Simulation summary

* Cd4ZnSeTe4(010) surface [Cm, no. 8], thickness t = 8.9 Å: r2SCAN+D4 electron affinity (EA) 3.74 eV
* Si-I(311) surface, 16.4 Å thick hydrogen-passivated film: LAK electron affinity (EA) 3.57 eV
* RbO3(001) surface [P21/c, no. 14], thickness t = 3.7 Å: r2SCAN electron affinity (EA) 3.91 eV
* Mg5Se4Te [I-4m2], (100) surface, 8.6 Å film: r2SCAN+D3(BJ) electron affinity (EA) 3.13 eV